formula, space group, case, theory, remark, result
HfO2, Pca21, "Si on Hf's site next to a vacancy of O, charge -3, spin 1/2, on the O site with 3 Hf at a mean 2.10 Å, about C1 symmetry, nucleus: Hf with 6 O at 2.08 to 2.76 Å and 1 Si at 2.59 Å, 2.59 Å from the atom with the most spin", PBEsol on HSE06 geometries, the electron may be partly the host's own, net spin on the atom (in its Voronoi cell) 0.214 electrons
"F/H-terminated GaN(10-10) (one F per surface Ga, one H per surface N)", -, "etch step *Ga + *NH + HF(g) + HF(g) → *Ga-F + *NH-H + HF(g) (HF splitting its H-F bond over Ga and NH, with a second HF as the proton's relay), cell area 0.99 nm²", r2SCAN+rVV10, the product has a lower form, "highest occupied level of the slab (after the step, with any gaseous product gone, relative to vacuum) -8.24 eV; lowest unoccupied level of the slab (after the step, with any gaseous product gone, relative to vacuum) -5.41 eV; change in the cell's outward dipole (after the step, with any gaseous product gone, from the surface before the step) -0.08 e Å"
β-Si3N4(0001) with 6.0 NH2 and 6.0 NH per nm², -, "band of the rock of NH2 bonded to Hf (one mode per cell) at the reacting site after the step N-HfCl(NH2)2* + NH3 → N-Hf(NH2)3* + HCl (earlier: HfCl4 binds at N-H and loses Cl as HCl, then NH3 replaces the grafted group's Cl with NH2, releasing HCl (twice)), 1.5 nm² cell", DFT (PBEsol), "not checked against measurements; the product may have lower forms; less sure, as it couples to atoms that were held; rough, from few k-points", "infrared intensity (per cell, summed over both in-plane directions) 180 km/mol"
amorphous InGaZnO4 with 6.9 OH per nm², -, "band of the symmetric Zn-O stretch of O bonded to Al and two Zn (mixed with the Zn-O stretch of OH bonded to two Zn; In-O stretch of OH bonded to Al and In; one mode per cell) at the reacting site after the step O-AlCl2* + H2O → O-AlCl(OH)* + HCl (earlier: AlCl3 monomer binds at O-H and loses Cl as HCl), 1.2 nm² cell", rev-vdW-DF2, "one small patch, and a learned potential made the glass; the product may have lower forms", mean length of the stretching bonds 1.938 Å
Ru(chd)(CO)3 adsorbed on Al-terminated RuAl(100) precovered with 22.3 Ru per nm², -, "1.61 nm² cell, chd: 1,3-cyclohexadiene", RPBE//rev-vdW-DF2, "the same calculation in rev-vdW-DF2 missed its lab check on clean surfaces; the surface itself rearranges; may include the slab's own magnetism; the layer rearranges into a higher form than its reference, and a lower one may exist; an adsorbate's ring lies on the surface, and has nearly left its metal; it may split as it lands; the search may have missed a lower arrangement of the layer", adsorption energy (negative if bound) -2.42 eV
saddle point for O migration into the Al/Ir-terminated (110) surface of IrAl, -, "O loading 5.9 atoms/nm² (3 per cell), one atom—the most weakly bound—between its preferred sites ≤ 2.15 Å and 2.15–4.3 Å deep, rest of the layer on the surface", rev-vdW-DF2, the saddle leads to a state with another adatom moved, vibrational frequency of O in the fixed host (lower of two modes across the path) 590 cm⁻¹; vibrational frequency of O in the fixed host (higher of two modes across the path) 684 cm⁻¹
beta-gallium sesquioxide, -, "zirconium at the gallium position neighboring nitrogen at the oxygen position, minimum-energy configuration at every charge state", HSE06 hybrid DFT, the pair may not be bound; not checked against measurements, "lowest principal value of the elastic dipole (positive if it expands the crystal) (charge +2, Fermi level at the valence band top) -0.5 eV; middle principal value of the elastic dipole (positive if it expands the crystal) (charge +2, Fermi level at the valence band top) 16.5 eV; highest principal value of the elastic dipole (positive if it expands the crystal) (charge +2, Fermi level at the valence band top) 17.8 eV"
amorphous In-Ga oxide (In:Ga = 1:1), -, "O atom (bonded to 2 In and 1 Ga; to 2 In and 2 Ga without the defect; 2.91 Å from the defect) at an O vacancy holding two H (charge +2; as one H on metal and a hydroxyl; the missing O was bonded to 2 In and 2 Ga; nearest metals Ga at 2.0 Å, In at 2.3 Å, Ga at 2.3 Å, In at 3.0 Å and In at 3.3 Å)", LAK on r2SCAN geometries, such values missed their lab check; a learned potential made the glass, quadrupole coupling C_Q of ¹⁷O 2.66 MHz
cubic aluminium arsenide, -, "oxygen at the arsenic position, charge -1, Cs symmetry, local vibrational mode: the 7th highest of 8, mostly of atoms other than the defect's O, in a phonon gap", r2SCAN meta-GGA, -, "share of the mode's kinetic energy (on an Al 1.98 Å from the defect's O) 0.29; share of the mode's kinetic energy (on a nearby As, the highest in share of 3 such) 0.08; share of the mode's kinetic energy (on the defect's O) 0.06; share of the mode's kinetic energy (on a nearby As, the 2nd highest in share of 3 such) 0.06; share of the mode's kinetic energy (on an Al 1.85 Å from the defect's O) 0.03; share of the mode's kinetic energy (on a nearby As, the 3rd highest in share of 3 such) 0.03"
cubic dysprosium sesquioxide, -, "chromium at the dysprosium position, lattice site of multiplicity 8 and Wyckoff letter a, bonded to 6 O, bond lengths averaging 2.28 Å", HSE06 hybrid DFT, this method missed its lab check on levels, emission width at 300 K (electron capture at charge +1) 0.72 eV
titanium carbosilicide, P6_3/mmc, "silver diffusing by the vacancy mechanism, replacing silicon, with a silicon-site vacancy as its partner", optB86b-vdW on r2SCAN geometries, not checked against measurements, solute-vacancy binding energy (positive if they attract) -0.03 eV
CoCl2* dissociation to CoCl* and Cl* on the Co/Si-terminated CoSi(100) surface at a preadsorbed CH3 coverage of 6.8 nm⁻², -, supercell area of 1.17 nm², optB88-vdW//rev-vdW-DF2, "the same calculation in rev-vdW-DF2 missed its lab check on clean surfaces' barriers; the barrier may be too high, as the path starts above the reactants' lowest state; the layer rearranges into a higher form than its reference, and a lower one may exist", "energy of the transition state relative to the gas-phase reactant -2.00 eV; energy of the transition state less that on the clean surface, both relative to the gas 1.21 eV"
H interstitial in an amorphous In-Ge mixed oxide (In:Ge = 5:1 by moles of metal), -, "mean over 14 sites with 3 In around the hydroxyl's O, Fermi level at the conduction band minimum, against ½H2", HSE06 hybrid DFT, a learned potential made the glass; not checked against measurements, formation energy (charge +1) -1.19 eV
tungsten hemicarbide, P-31m, "vanadium diffusing by the vacancy mechanism, replacing tungsten, with a tungsten-site vacancy as its partner", PBEsol on r2SCAN geometries, not checked against measurements; activation energies built on it missed their lab check, migration barrier (along [001]) 2.61 eV; upper bound on the migration barrier (in all three dimensions) 2.84 eV; top of the highest hop in which the guest moves (above the lowest guest-vacancy pair) 2.31 eV
bare Cu(111) surface, -, "N atom (bonded to 2 H and N, and to Cu of the surface) of intact adsorbed tBuNHNH2, at a coverage of 1.14/nm²", r2SCAN on r2SCAN+rVV10 geometries, -, "Bader charge of N (ground state) -0.83 e; Bader charge of N (with the core hole, counting its charge) -1.00 e; adsorbate's gain of Bader electrons with the core hole (which overstates the charge transfer) 0.52"
Mo(acac)3 adsorbed on Mo(110) precovered with 24.0 B per nm², -, "1.75 nm² cell, acac: acetylacetonate", rev-vdW-DF2, the search may have missed a lower arrangement of the layer, net Bader charge on the adsorbate -0.92 e; work function change on adsorption -1.69 eV; highest harmonic wavenumber of the adsorbate 3122 cm-1